DFT results

non-crystalline InGaZnO4 formed by cooling at 3 kelvin per picosecond, In atom (bonded to 5 O; to 6 O without the defect; 2.61 Å from the defect) at an O vacancy holding one H (charge +1; as H on metal; the missing O was bonded to 1 In, 1 Ga and 2 Zn; nearest metals Ga at 1.9 Å, Zn at 2.1 Å, Zn at 2.5 Å, In at 2.6 Å and Ga at 3.5 Å) by r²SCAN (remark: such values missed their lab check, which had only other elements; a learned potential made the glass) -> quadrupole coupling C_Q of ¹¹⁵In -446 MHz, field-gradient asymmetry η 0.55